DFT results

Within DFT (PBEsol), the (010) face of Zr2AlSi2 (C2/c, no. 15) (film thickness 10.4 Å) is found to have a surface formation energy of 1.84 J/m^2. The (101) face of Ti4WGe3 (I4/mcm, no. 140) (film thickness 4.5 Å) was studied in HSE12s (remark: doubtful: it includes the strain energy of another functional's geometry), where its surface formation energy equals 2.04 J/m^2. The (11-20) face of K3Cl2I (P-3m1, no. 164) (film thickness 11.4 Å) was studied in rVV10 (remark: doubtful: it includes the strain energy of another functional's geometry), where its surface formation energy equals 0.31 J/m^2. Within MEAM (force field), the (11-20) surface of MnFe2Ni (P3m1) (7.3 Å film) is found to have a surface formation energy of 2.03 J/m^2. Within DFT-LDA, the (11-20) surface of Zr3N2 (R3m) (6.4 Å film) (remark: doubtful: it includes the strain energy of another functional's geometry) is found to have a surface formation energy of 2.47 J/m^2. Within DFT (PBEsol), the (110) surface of Pd5Ag4Zn (P4/mmm) (4.0 Å film) is found to have a surface formation energy of 1.51 J/m^2. Within r2SCAN meta-GGA, the (10-10) face of Li2NbF6 (P-31m, no. 162) (film thickness 4.3 Å) is found to have a surface formation energy of 0.36 J/m^2. The (10-10) face of ScCuGe (P-62m, no. 189) (film thickness 11.1 Å) was studied in HSE06 hybrid DFT (remark: doubtful: it includes the strain energy of another functional's geometry), where its surface formation energy equals 1.77 J/m^2. Within r2SCAN meta-GGA, the (100) surface of Ti2Ni2Al (P4/mbm) (6.7 Å film) is found to have a surface formation energy of 2.51 J/m^2. Within MACE-MPA-0 (machine-learned potential), the (10-10) face of Cs2LaAgI6 (P-3m1, no. 164) (film thickness 7.2 Å) is found to have a surface formation energy of 0.04 J/m^2. Within DFT (PBEsol), the (100) face of ordered Ga0.4Al0.6N (C2/m, no. 12) (film thickness 9.8 Å) is found to have a surface formation energy of 1.84 J/m^2. Within r2SCAN meta-GGA, the (110) surface of Sc3TiIr4 (P4/mmm) (4.4 Å film) is found to have a surface formation energy of 1.87 J/m^2. Within BLYP, the (110) face of Pt3Ag5 (P4/mmm, no. 123) (film thickness 9.9 Å) (remark: doubtful: it includes the strain energy of another functional's geometry) is found to have a surface formation energy of 0.79 J/m^2. The (0001) surface of PtPd3Bi8 (R-3) (7.8 Å film) was studied in optB88-vdW (remark: doubtful: it includes the strain energy of another functional's geometry), where its surface formation energy equals 0.83 J/m^2. Within HISS, the (110) face of CrIr5 (P4/mmm, no. 123) (film thickness 3.8 Å) (remark: doubtful: it includes the strain energy of another functional's geometry) is found to have a surface formation energy of 3.47 J/m^2. Within r2SCAN meta-GGA, the (110) face of Hf4VN4 (I4/m, no. 87) (film thickness 9.8 Å) is found to have a surface formation energy of 2.89 J/m^2. The (100) face of Mn3Zn2Ga2 (C2/m, no. 12) (film thickness 13.4 Å) was studied in DFT (PBEsol), where its surface formation energy equals 1.53 J/m^2. The (100) face of NiAu5 (C2/m, no. 12) (film thickness 8.7 Å) was studied in DFT (PBEsol), where its surface formation energy equals 1.16 J/m^2. Within r2SCAN+rVV10, the (010) face of Y2CrMnO6 (P21/c, no. 14) (film thickness 11.3 Å) (remark: not the ground state; doubtful: it includes the strain energy of another functional's geometry) is found to have a surface formation energy of 1.59 J/m^2. Within HSE06 hybrid DFT, the (11-20) surface of Sc4Ag2CuAl (R-3m) (4.7 Å film) (remark: doubtful: it includes the strain energy of another functional's geometry) is found to have a surface formation energy of 1.31 J/m^2. Within PBEsol+SOC, the (100) face of CoCrAs2 (Pmn21, no. 31) (film thickness 3.5 Å) (remark: doubtful: it includes the strain energy of another functional's geometry) is found to have a surface formation energy of 1.04 J/m^2. Within HSE06 hybrid DFT, the (001) face of PtPd8Sn2 (Immm, no. 71) (film thickness 11.8 Å) (remark: doubtful: it includes the strain energy of another functional's geometry) is found to have a surface formation energy of 1.40 J/m^2. Within HSE06 hybrid DFT, the (100) face of beta-RbSiH3 (film thickness 13.8 Å) is found to have a surface formation energy of 0.14 J/m^2. Within MS0, the (010) surface of Sc3InGaN5 (Imm2) (6.8 Å film) (remark: doubtful: it includes the strain energy of another functional's geometry) is found to have a surface formation energy of 1.04 J/m^2. The (10-10) surface of Mn5Ir (P-62m) (7.6 Å film) was studied in HSE06 hybrid DFT (remark: doubtful: it includes the strain energy of another functional's geometry), where its surface formation energy equals 2.96 J/m^2. The (010) face of In3PSb2 (Cm, no. 8) (film thickness 20.1 Å) was studied in HSE06 hybrid DFT (remark: doubtful: it includes the strain energy of another functional's geometry), where its surface formation energy equals 0.44 J/m^2. The (111) face of Ir6Al2B (Fm-3m, no. 225) (film thickness 13.6 Å) was studied in PET-OMAD-S (machine-learned potential), where its surface formation energy equals 2.18 J/m^2. Within DFT-LDA, the (100) face of Ca2CuO3 (Immm, no. 71) (film thickness 6.5 Å) (remark: doubtful: it includes the strain energy of another functional's geometry) is found to have a surface formation energy of 1.56 J/m^2. Within PBEsol+U+D3, the (100) surface of RbCuO2 (C2/c) (9.6 Å film) (remark: doubtful: it includes the strain energy of another functional's geometry) is found to have a surface formation energy of 0.71 J/m^2. The (010) face of CoNi2Te2 (Ibam, no. 72) (film thickness 10.4 Å) was studied in r2SCAN+rVV10 (remark: doubtful: it includes the strain energy of another functional's geometry), where its surface formation energy equals 0.61 J/m^2. The (010) face of orthorhombic-I HfO2 (film thickness 10.0 Å) was studied in DFT (PBEsol), where its surface formation energy equals 1.92 J/m^2. The (100) surface of Ba2Cu3Se2O2 (I4/mmm) (6.0 Å film) was studied in DFT (PBEsol), where its surface formation energy equals 0.76 J/m^2.